DFT results

ZrHfS2Se2 [No. 8]
functional: r2SCAN+D3(BJ)
mh* (harmonic average over directions): 0.332 m_0

Sr2SI2 [No. 12]
functional: HSE06+D3
mh* (harmonic average over directions): 0.739 m_0

CoSb2O3Br2 [No. 2], freestanding sheet, 1 layer thick
functional: rVV10
remark: not the ground state
mh* (harmonic average over directions): 1.898 m_0
maximum local spin moment: 2.422 Bohr magnetons

Sc8Se6Te5S [No. 6]
functional: rev-vdW-DF2
mh* (harmonic average over directions): 0.328 m_0
mixing enthalpy with respect to R-3m Sc4Se3Te3 and R-3m Sc4Se3S3: 5.658 meV atom⁻¹

Al4PAs2Sb [No. 121]
functional: DFT (PBEsol)
mh* (harmonic average over directions): 0.272 m_0
polycrystalline shear modulus in the Voigt-Reuss-Hill approximation: 37.74 GPa
isotropic Young's modulus in the Voigt–Reuss–Hill (VRH) scheme: 95.98 GPa
elastic stiffness coefficient c11: 104.6 GPa
elastic stiffness coefficient c12: 52.61 GPa

AgNaC2 [No. 123]
functional: DFT (PBEsol)
mh* (harmonic average over directions): 0.854 m_0
polycrystalline shear modulus in the Voigt-Reuss-Hill approximation: 21.09 GPa
isotropic Young's modulus in the Voigt–Reuss–Hill (VRH) scheme: 54.44 GPa
elastic stiffness coefficient c11: 41.92 GPa
elastic stiffness coefficient c12: 15.04 GPa

ScBiSb2S3Te3 [Pm]
functional: rev-vdW-DF2
mh* (harmonic average over directions): 0.397 m_0
mixing enthalpy with respect to Pm Bi2Sb2S3Te3 and Pm Sc2Sb2S3Te3: -7.643 meV atom⁻¹

ZrGeSeTe3 [No. 36], freestanding sheet, 1 layer thick
functional: r2SCAN+D3(BJ)
mh* (harmonic average over directions): 0.433 m_0

Al4CdSb4Se [No. 8]
functional: TM
mh* (harmonic average over directions): 0.246 m_0
median optical excitation energy: 3.750 eV

calcium orthovanadate [No. 166]
functional: HLE17
remark: doubtful
mh* (harmonic average over directions): 2.415 m_0

CdLaKF6 [No. 174]
functional: HSE06 hybrid DFT
remark: doubtful
mh* (harmonic average over directions): 6.876 m_0

Sn2BO3Br [P321]
functional: MGGAC
mh* (harmonic average over directions): 0.990 m_0